Within LDA, a neutral V_Ca center in rhombohedral Ca2LaN2 [No. 166] (35-atom cell) is found to have a near-Fermi-level density of states (DOS, window half-width ≈ 0.4 eV) of 0.198 states/eV per atom.